Calculated properties

## Cs3Ag3P2 (R-3m), Vac_Cs^{0} defect (14-fold site), 32-atom supercell, elemental reference states
r2SCAN+SOC results
defect formation enthalpy ΔHf: 2.0 eV

## Rb2Li2PbO4 (C2/m)
PBEsol results
formation energy per atom: -1.5 eV per atom